formula, space group, case, theory, remark, result
AgLi₄Cl₅, R-3m, -, r²SCAN, -, hole mass (harmonic mean over directions) 2.921 m_e
GaSnCsF₆, P1, -, DFT-LDA, doubtful, hole mass (harmonic mean over directions) 2.261 m_e
Mg₂NaKAs₂, P4mm, -, r2SCAN+D4, doubtful, hole mass (harmonic mean over directions) 0.413 m_e
Al2SbAs, P-4m2, 1 + 1 superlattice, LDA (VWN), -, hole mass (harmonic mean over directions) 0.177 m_e
RuP₄, C222₁, -, GGA-PBEsol, -, hole mass (harmonic mean over directions) 0.353 m_e; shear modulus (Hill average) 111.0 GPa; Young's modulus (Hill average) 271.6 GPa; Poisson's ratio (Hill average) 0.224; longitudinal speed of sound in a polycrystal 7.976 km/s
CdHg2Zn3Te6, Pmm2, -, TASK, -, hole mass (harmonic mean over directions) 0.208 m_e
ScLiSTe, Cc, -, vdW-DF3-opt1, doubtful, hole mass (harmonic mean over directions) 2.541 m_e
vacancy-ordered double perovskite Rb₂TeBr₆, -, keeping the Cs₂TeBr₆ lattice, PBEsol+SOC, -, hole mass (harmonic mean over directions) 2.048 m_e
CdPb₄Te₂Se₃, Cm, -, r²SCAN, -, hole mass (harmonic mean over directions) 0.356 m_e; highest zone-centre vibration of the computed cell 139.7 cm⁻¹
Mg4GeSe2S3, Cm, -, GGA-PBEsol, -, hole mass (harmonic mean over directions) 0.184 m_e; shear modulus (Hill average) 46.51 GPa; Young's modulus (Hill average) 114.6 GPa; highest zone-centre vibration of the computed cell 284.8 cm⁻¹; energy of mixing from Mg4GeS5 and Mg4GeSe5 in the I4 structure 8.899 meV/atom; Poisson's ratio (Hill average) 0.232
Ba₂SeF₂, I4/mmm, -, r²SCAN, doubtful, hole mass (harmonic mean over directions) 1.147 m_e
CdB₂SiO₆, R-3, -, r2SCAN+rVV10, -, hole mass (harmonic mean over directions) 1.647 m_e